Calculated properties

When an O atom (bonded to 3 Ga; 2.74 Å from the defect) at an O vacancy holding two H (charge +2; as one H on metal and a hydroxyl; the missing O was bonded to 3 Ga; nearest metals Ga at 1.8 Å, Ga at 1.8 Å, Ga at 2.5 Å, Ga at 3.3 Å and Ga at 3.4 Å) in amorphous gallium zinc oxide with an atomic Ga:Zn ratio of 5:1 is calculated with LAK on r2SCAN geometries (remark: such values missed their lab check; a learned potential made the glass), the nuclear quadrupole coupling constant C_Q of ¹⁷O is 4.92 MHz.
We ran LAK on r2SCAN geometries on an In atom (bonded to 5 O; 3.24 Å from the defect) at an O vacancy (charge +2; the missing O was bonded to 1 In and 2 Ga; nearest metals Ga at 2.1 Å, Ga at 2.3 Å, In at 3.2 Å, In at 3.4 Å and Ga at 3.5 Å) in amorphous In-Ga-Zn oxide (In:Ga:Zn = 1:2:1) (remark: such values missed their lab check, which had only other elements; a learned potential made the glass; the structure isn't a minimum in HSE06; includes a lasting rearrangement of the glass) and found that its indium-115 quadrupolar coupling C_Q is 328 MHz.
We ran r2SCAN+rVV10 on one N2 molecule in a-GeO$_2$ (min.-energy site, 1 cell, d(center–nearest atom) = 2.77 Å in pristine glass, min. contact d(N···O) = 2.85 Å) (remark: not checked against measurements; a learned potential made the glass) and found that its solution energy E$_{sol}$ (gas-phase reference, negative = bound) is -0.26 eV and its ZPE term in the dissolution energy is 0.03 eV.
When a Ga atom (bonded to 4 O; to 5 O without the defect; 2.96 Å from the defect) at an O vacancy holding two H (charge +2; as one H on metal and a hydroxyl; the missing O was bonded to 2 In and 2 Ga; nearest metals Ga at 2.0 Å, In at 2.3 Å, Ga at 2.3 Å, In at 3.0 Å and In at 3.3 Å) in amorphous indium gallium oxide with an atomic In:Ga ratio of 1:1 is calculated with HSE06 on r2SCAN geometries (remark: such values missed their lab check; a learned potential made the glass; the sign means little, as η is near 1), the ⁷¹Ga quadrupole coupling C_Q (eQV_zz/h) is 31.3 MHz.
When an extra Sr atom in amorphous sp²-bonded BN (charge 0, mean over cells' lowest sites) is calculated with DFT (r2SCAN) (remark: not checked against measurements; the glass is a bond-switching model; charge or spin leaves the guest in some cells; the glass settled further in some cells), the solution energy with respect to elemental bulk Sr is -2.26 eV and the dissolution energy with respect to a free Sr atom is -4.09 eV.
When the reaction Ni(iPr-amd)2(g) + 1/3 Si3H8(g) → NiSi(s) + 2 CH3CH(CH3)NCHCH3(g) + 4/3 CH3CCH(g) + 2 HCN(g) + 11/3 H2(g) (iPr-amd: N,N'-diisopropylacetamidinate) is calculated with r2SCAN+rVV10//rev-vdW-DF2 (remark: this method missed its lab check, putting depositions too far uphill), the ΔE$_{el}$ for the reaction is 6.45 eV, the ΔG at 200 °C with each gas at 1 bar is -0.09 eV, the ΔG at 300 °C with each gas at 1 bar is -1.25 eV and the ΔG at 400 °C with each gas at 1 bar is -2.40 eV.
When niobium replacing zirconium (NbZr) in zircon (ZrSiO$_4$) is calculated with G0W0 from r2SCAN + r2SCAN relaxation energies (remark: less sure for a partly filled d or f shell; the host's gap may be too narrow; not converged with the cell's size; not checked against measurements), the (+/0) CTL above the VBM is 4.08 eV.
We ran DFT (r2SCAN) on a Zn atom (bonded to 4 O and 1 H; to 5 O without the defect; 1.95 Å from the defect) at an O vacancy with one H 3.3 Å away (charge -1; as H on metal; the missing O was bonded to 2 In and 2 Zn; the metals nearest to the vacant site are In at 1.6 Å, Zn at 1.8 Å, Zn at 2.0 Å, Zn at 2.3 Å and Zn at 3.6 Å) in amorphous In-Ga-Zn-O (In:Ga:Zn = 5:1:6) (remark: such values missed their lab check; a learned potential made the glass; it may ionize in a larger cell; metals trap two of the electrons, and in HSE06 such forms are almost never as stable as charge +1) and found that its ⁶⁷Zn C_Q is -20.0 MHz and its asymmetry parameter η of the electric field gradient tensor is 0.68.
When a Ga atom (bonded to 4 O at 1.81 to 1.95 Å) in amorphous In-Ga oxide (In:Ga = 2:1) (defect-free, quenched sample 7) is calculated with LAK on r2SCAN geometries (remark: such values missed their lab check; a learned potential made the glass; the sign means little, as η is near 1), the ⁷¹Ga quadrupole coupling C_Q (eQV_zz/h) is 22.2 MHz.
We ran DFT (PBEsol) on the band of the rock of CH3 bonded to In and Mo (the higher in wavenumber of 2 such; one mode per cell) at the reacting site after the step InMe3 → InMe2* + Me* on uncovered (110) face of molybdenum (A$_{cell}$ = 1.1 nm²) (remark: such values missed their lab check in r2SCAN+rVV10; the product may have lower forms) and found that its ν̃_harm is 589 cm⁻¹.
We ran DFT (r2SCAN) on Sc migration by the vacancy mechanism in Ni2Al3 (P-3m1) (starting from Sc on Ni's site and a vacancy of Ni, whose lowest pair has Sc moved to Al's site) (remark: this method missed its lab check; may not be converged with the cell's size; an upper bound) and found that its Q at fixed vacancy concentration is 0.87 eV.
When an O atom (bonded to 3 Ga; 2.75 Å from the defect) at an O vacancy (charge 0; the missing O was bonded to 2 In and 1 Ga; nearest metals In at 1.5 Å, Ga at 1.7 Å, Zn at 2.5 Å, In at 2.7 Å and Ga at 3.0 Å) in amorphous InGaZnO4 of low density (4.75 g/cm³) is calculated with LAK on r2SCAN geometries (remark: such values missed their lab check; a learned potential made the glass; includes a lasting rearrangement of the glass), the nuclear quadrupole coupling constant C_Q of ¹⁷O is 4.96 MHz.
When the etch step (*O)2SiF2 + HF(g) + NH3(g) → (*O)SiF3 + *OH + NH3(g) (HF breaking the Si-O back bond, with NH3 as the proton's relay; once the site has reacted with 1 HF) on amorphous SiO$_2$ with an OH coverage of 4.1 nm⁻² (Si site, starting bonds (Å): F 1.57, F 1.57, O 1.61, O 1.61, cell 1.45 nm²) is calculated with transition-state theory on ωB97M-V//r2SCAN+rVV10 with a CCSD(T) cluster correction (remark: r2SCAN+rVV10 missed its lab check on barriers; one patch of a glass that a learned potential made; one site of one small amorphous model; the products lie above the transition state; the surface is metastable, as it has a lower form), the common logarithm of the elementary-step rate constant in s⁻¹ at 25 °C, referenced to the adsorbed state is 3.1, the common logarithm of the elementary-step rate constant in s⁻¹ at 250 °C, referenced to the adsorbed state is 7.3 and the common logarithm of the elementary-step rate constant in s⁻¹ at 600 °C, referenced to the adsorbed state is 9.6.
When CdS (F-43m, no. 216) (tensile axis ∥ [110], all other σ$_{ij}$ = 0) is calculated with DFT (PBEsol) (remark: the same calculation in r2SCAN missed its lab check), the theoretical tensile strength, taken at the first true-stress peak is 5.97 GPa.
We ran PBEsol + Landauer transport on θ-CuAl$_2$ (112)[1-10] STGB containing Ta substituted for Al (1.21 solutes per nm² of boundary) (remark: the same calculation in r2SCAN missed its lab check on pure metals' clean boundaries; may include another fault beside the boundary; a lower structure may exist; may not be converged) and found that its change in specific resistance relative to the clean grain boundary is 0.289 fΩ m², its ASR (area-specific resistance) is 0.805 fΩ m², its mean electron reflectance is 45.3 % and its G/A (Landauer) is 0.5625 ×10¹⁵ S/m².
When a Zn atom (bonded to 3 O; to 4 O without the defect; 2.14 Å from the defect) at an O vacancy with two H 3.4 and 5.8 Å away (charge +2; as one H on metal and a hydroxyl; the missing O was bonded to 2 Ga and 1 Zn; the metals nearest to the vacant site are Ga at 1.7 Å, Ga at 2.0 Å, Zn at 2.2 Å, Ga at 3.3 Å and Zn at 3.4 Å) in amorphous gallium zinc oxide with an atomic Ga:Zn ratio of 2:1 is calculated with DFT (r2SCAN) (remark: such values missed their lab check; a learned potential made the glass; includes a lasting rearrangement of the glass), the ⁶⁷Zn C_Q is 51.5 MHz and the asymmetry parameter η of the electric field gradient tensor is 0.62.